DFT results

Q: What does WC give for an orthorhombic InZn2AgSr(010) slab in No. 44 (8.7 Å film)?
A: The vacuum work function is 3.46 eV.

Q: What does HSE06 hybrid DFT give for the (001) surface of SrCuInSe3 in P21/m (17.0 Å film)?
A: The E_surf is 0.34 J m⁻².

Q: What does MS-B86bl give for an orthorhombic Au2NbTa(010) slab in No. 35 (4.2 Å film) (remark: doubtful: it includes the strain energy of another functional's geometry)?
A: The E_surf is 1.75 J m⁻².

Q: What does DFT (PBEsol) give for the C_Si^{0} defect (site 1 of 2) in trigonal MoTiSiC3 in No. 156 (48-atom cell)?
A: The D(E) averaged from about 0.4 eV below to about 0.4 eV above E_F is 0.242 states/eV per atom.